Simulation summary

Formula & System & Functional & Remark & C-H distance in the transition state (breaking bond) [Å] & Magnitude of the transition state's imaginary frequency (rigid slab) [cm-1] & Net Bader charge on the adsorbate in the transition state [e] & Zero-point correction to the forward barrier [eV] \\
\hline
reaction Cu(P(CH3)3)(Cp)* → Cu(cyclo[CCHCHCHCH])(P(CH3)3)* + H* on Al-terminated θ-CuAl2(001) precovered with 21.9 Cu per nm² & in-plane cell area 1.83 nm² & rev-vdW-DF2 & the layer has a lower arrangement that the search missed; the surface itself rearranges; the layer is metastable & 1.73 & 1068 & -0.30 & -0.18 \\